Calculated properties

* GaNb₆Ti [Amm2]: SCAN+rVV10 density of states within about 0.2 eV of the Fermi energy 1.060 states/eV per atom
* InAu₂Sb [P2₁/m], ordered, space group P21/m, 60% unlike pairs: DFT (PBEsol) density of states within about 0.4 eV of the Fermi energy 0.408 states/eV per atom
* TaCo [Pnma]: DFT (PBEsol) compression modulus 246 GPa
* AlPt₆ [R-3]: DFT (r2SCAN) calculated VBM–CBM gap 0.00 eV